Calculated properties

Zn<sub>2</sub>SnO<sub>4</sub> (P<sub>4122</sub>) with a 6.25% Mo fraction on the Sn sublattice (7.7×10²⁰ cm⁻³), neutral dopants in a periodic supercell, undoped r2SCAN lattice parameters, without SOC by TASK on r2SCAN geometries (remark: not checked against measurements) → theoretical mean energy of the lowest majority-spin impurity band in the gap above the valence band edge 1.91 eV, theoretical low-energy edge of the first majority-channel impurity band in the forbidden gap, referenced to the valence band edge 1.82 eV, theoretical top of the lowest majority-spin impurity band in the gap above the valence band edge 1.99 eV, filling fraction of the lowest in-gap impurity band in the majority spin channel 100 %, Mo site-projected fraction of the lowest majority-channel impurity band in the gap 73 %, share on Mo's neighbours of the lowest majority-spin impurity band in the gap 17 %
4H-SiC (P63mc) with Be on 2.78% of the C sites (1.3×10²¹ cm⁻³), periodic array of neutral dopants, site beside 4 Si (quasi-cubic), at the undoped r2SCAN lattice, site symmetry 3m, no spin-orbit coupling by TASK on r2SCAN geometries (remark: not checked against measurements; another form is close in energy, and other methods may prefer it; the valence band edge is ill-defined) → theoretical mean energy of the lowest majority-spin impurity band in the gap above the valence band edge 0.17 eV, theoretical low-energy edge of the first majority-channel impurity band in the forbidden gap, referenced to the valence band edge -0.19 eV, theoretical top of the lowest majority-spin impurity band in the gap above the valence band edge 0.66 eV, filling fraction of the lowest in-gap impurity band in the majority spin channel 100 %, Be site-projected fraction of the lowest majority-channel impurity band in the gap 24 %, share on Be's neighbours of the lowest majority-spin impurity band in the gap 28 %